Computed values

KCoPdF$_6$ [P1] | r2SCAN+U | E$_{form}$: -2.13 eV per atom
NiFe$_2$WN$_4$ [I$\bar{4}$2m] | DFT (r2SCAN) | E$_{form}$: -0.19 eV per atom
Nb$_4$Te$_{17}$I$_4$ [C2/c] | r2SCAN+rVV10 | E$_{form}$: -0.36 eV per atom
LuFe4Al8 [I4/mmm] | DFT (r2SCAN) | E$_{form}$: -0.38 eV per atom